Computed values

PET-OMat-S (machine-learned potential) gives TaPt3Ni (C2/c) a mean atomic volume of 15.0 A^3/atom. HSE06 gives Pb substituting for P (site 5 of 7) in Ag3P11 (Cm) (1 in 22) a computed maximum gap around the Fermi energy of 1.115 eV and a computed energy of the lowest unoccupied state relative to the highest occupied state of 0.000 eV. r2SCAN predicts that the neutral Al_In defect in Sc5In2AlN8 (C222) (calculated in a cell of 48 atoms) has a mean radial shift ⟨Δr⟩ of the defect's first neighbours (negative if inward) of -0.128 Å and a largest displacement of a host atom of 0.153 Å. r2SCAN gives A15 Ti3Ir (Pm-3n) a lattice parameter along the a axis of 4.999 Å. When Ti3Ir (Pm-3n) is measured, a = 5.009 Å (A15). r2SCAN predicts that the Au_Pt defect in BaSrPt (F-43m) (1/8 substitution) (remark: doubtful) has a total spin magnetic moment of the cell of 0.500 Bohr magnetons and a maximum site-projected spin moment of 0.047 Bohr magnetons. TM gives InAl2N3 (Imm2) a mean atomic volume of 11.9 A^3/atom. PBEsol predicts that Sr substituting for Eu in KEuPdO3 (C2/m) (1 in 6) has a lattice parameter along the a axis of 13.06 Å, a b lattice parameter of 3.894 Å, a lattice parameter c of 7.341 Å, a mean distance between the dopant and its 7 nearest neighbours of 2.566 Å and an atomic volume change ΔΩ/Ω_0 of 0.652 %. HSE06 predicts that the (001) surface of Mg2LaY2 (Cmcm) (11.0 Å film) has a computed E_gap of 0.00 eV. r2SCAN predicts that a neutral Pd-on-Si antisite (next to 4 Ni, 4 Pd and 1 Pt) in PtPdNi2Si2 (P4mm) (24-atom cell) has an average DOS within approximately ±0.4 eV of the Fermi level of 0.475 states/eV per atom. r2SCAN+D3(BJ) gives the As_Se defect (site 9 of 9) in Ta4MoSSe9 (Cm) (1/27 substitution) a substitution energy of 1.51 eV. HSE06 predicts that the neutral Na_i defect in Na2SnF6 (P4_2/mnm) (calculated in a cell of 36 atoms) has a computed maximum gap around the Fermi energy of 7.039 eV and a computed energy of the lowest unoccupied state relative to the highest occupied state of 0.000 eV. PBEsol predicts that the neutral Va_Nb defect in Nb2Rh2InSb (I-42d) (24-atom cell, chemical potentials of the pure elements) has a formation energy of 3.35 eV.